{"compound": "near-interface Si dangling bond (back bonds: 2 Si, 1 O) in a HfO2/SiO2/Si(001) stack", "system": "0.6 Å into the Si from interface 1, the upper (001) face of Si against SiO2, total charge 0, reaction: Si-H + HF → Si-F + H2", "method": "HSE06 + transition-state theory with a kT/h prefactor", "remark": "one path at one site in one model; not checked against measurements", "log10 of the zero-point-corrected forward rate per second (at 125 °C)": 4.0, "log10 of the zero-point-corrected forward rate per second (at 400 °C)": 7.8, "log10 of the zero-point-corrected reverse rate per second (at 125 °C)": -21.4, "log10 of the zero-point-corrected reverse rate per second (at 400 °C)": -7.1}
{"compound": "Ge3≡Ge• dangling bond near the GeO2/Ge(001) interface", "system": "0.9 Å into the Ge from interface 1, total charge +1, reaction: Ge-H + H in a bond of the channel → bare Ge + H2", "method": "HISS + transition-state theory with a kT/h prefactor", "remark": "one path at one site in one model; an end point may not be fully relaxed; more than one step, with one saddle converged; the reactants have a lower arrangement; not checked against measurements", "log10 of the zero-point-corrected forward rate per second (at 125 °C)": -1.0, "log10 of the zero-point-corrected forward rate per second (at 400 °C)": 4.9}
{"compound": "Si dangling bond backed by two C and one N near the nitrided SiO2/4H-SiC(11-20) interface", "system": "0.6 Å into the 4H-SiC from interface 1, total charge 0, reaction: Si-F + H2O → Si-OH + HF", "method": "r2SCAN+rVV10 + transition-state theory with a kT/h prefactor", "remark": "one path at one site in one model; an end point may not be fully relaxed; the reactants have a lower arrangement; not checked against measurements", "log10 of the zero-point-corrected forward rate per second (at 125 °C)": 0.4, "log10 of the zero-point-corrected forward rate per second (at 400 °C)": 5.7}
{"compound": "an N dangling bond (backed by two Si) near the interface of nitrided SiO2 on Si0.75Ge0.25(110) strained to Si", "system": "0.3 Å into the amorphous SiO2 from interface 2, total charge 0, reaction: N• + H2 → N-H + H", "method": "LC-ωPBE + transition-state theory with a kT/h prefactor", "remark": "one path at one site in one model; the released atom ends up bonded, not free; the reactants have a lower arrangement; not checked against measurements", "log10 of the zero-point-corrected forward rate per second (at 125 °C)": 7.6, "log10 of the zero-point-corrected forward rate per second (at 400 °C)": 10.0}